[r2SCAN+rVV10] freestanding (010)-oriented nonpolar Pbcn ZrO2 thin film with a thickness of 8 cation layers, indexed with a = 5.0 Å, b = 5.6 Å, c = 5.2 Å, no adsorbates (remark: not checked against measurements; the Pbcn crystal isn't quite a minimum; the film left that phase as it relaxed, and what it became depends on the search): average bond length d_avg in cation layer 1 from the surface (mean of both sides of the slab) = 2.063 angstrom, average bond length d_avg in cation layer 2 from the surface (mean of both sides of the slab) = 2.126 angstrom, average bond length d_avg in cation layer 3 from the surface (mean of both sides of the slab) = 2.143 angstrom, average bond length d_avg in cation layer 4 from the surface (mean of both sides of the slab) = 2.148 angstrom
[r2SCAN+rVV10] free-standing (011) slab of polar orthorhombic (Pca21) Hf0.5Zr0.5O2 with 8 cation layers, polar c axis, layer-by-layer Hf/Zr ordering, 1 adsorbed NH3 per face per 37 Å² surface unit cell (remark: not checked against measurements; it may have no barrier to the lower form; only metastable): mean nearest-neighbor cation–anion distance in cation layer 1 from the polarization's positive face = 2.099 angstrom, mean nearest-neighbor cation–anion distance in cation layer 2 from the polarization's positive face = 2.148 angstrom, mean nearest-neighbor cation–anion distance in cation layer 3 from the polarization's positive face = 2.117 angstrom, mean nearest-neighbor cation–anion distance in cation layer 4 from the polarization's positive face = 2.128 angstrom, mean nearest-neighbor cation–anion distance in cation layer 5 from the polarization's positive face = 2.118 angstrom, mean nearest-neighbor cation–anion distance in cation layer 6 from the polarization's positive face = 2.128 angstrom
[r2SCAN+rVV10] isolated slab with 5 metal-atom layers built from bulk antipolar Pbca HfO2 in the (010) orientation, indexed with a = 10.0 Å, b = 5.2 Å, c = 5.0 Å, no adsorbates (remark: not checked against measurements): average bond length d_avg in cation layer 1 from the surface (mean of both sides of the slab) = 2.046 angstrom, average bond length d_avg in cation layer 2 from the surface (mean of both sides of the slab) = 2.124 angstrom, average bond length d_avg in cation layer 3 from the surface (mean of both sides of the slab) = 2.131 angstrom
[r2SCAN+rVV10] (11-20)-cut slab of B4 (wurtzite, P63mc) AlN with 10 cationic layers and vacuum on both sides, zero adsorbate coverage (remark: not checked against measurements): average bond length d_avg in cation layer 1 from the surface (mean of both sides of the slab) = 1.807 angstrom, average bond length d_avg in cation layer 2 from the surface (mean of both sides of the slab) = 1.883 angstrom, average bond length d_avg in cation layer 3 from the surface (mean of both sides of the slab) = 1.893 angstrom, average bond length d_avg in cation layer 4 from the surface (mean of both sides of the slab) = 1.887 angstrom, average bond length d_avg in cation layer 5 from the surface (mean of both sides of the slab) = 1.888 angstrom